* hexagonal gallium(III) nitride, vacancy-Sn pair (V(Ga)–Sn(Ga)), charge -1, spin 1/2, about C1 symmetry, nucleus: Ga with 4 N at 1.92 to 1.96 Å, 1.92 Å from the atom with the most spin, the lower in isotropic coupling's size of 2 such: DFT-HSE06 (remark: the isotropic part lacks core polarization) A_iso(⁶⁹Ga) -103 MHz, axial hyperfine coupling constant b of ⁶⁹Ga (with A∥ = a + 2b) 1.14 MHz
* monoclinic gallium(III) oxide, Cu-on-Ga substitution, charge +1, spin 3/2, on the Ga site with 6 O at a mean 2.00 Å, about Cs symmetry, nucleus: Ga with 4 O at 1.82 to 1.89 Å, 3.4 Å from the atom with the most spin, mean of 2 alike: r2SCAN on HSE06 geometries (remark: the isotropic part lacks core polarization; in a test radical the isotropic part was over 25% off the all-electron value) A_iso(⁶⁹Ga) -17.6 MHz, axial hyperfine coupling constant b of ⁶⁹Ga (with A∥ = a + 2b) 0.65 MHz
* IGZO (space group P2/m, #10), O interstitial, Ga and Zn ordered in rows, charge -1, spin 1/2, about Cs symmetry, nucleus: Ga with 5 O at 1.82 to 2.09 Å, 3.35 Å from the atom with the most spin: r2SCAN on HSE06 geometries (remark: this charge is never the stable one; the state is in doubt; the isotropic part lacks core polarization; in a test radical the isotropic part was over 25% off the all-electron value) A_iso(⁶⁹Ga) -62.7 MHz, axial hyperfine coupling constant b of ⁶⁹Ga (with A∥ = a + 2b) 2.54 MHz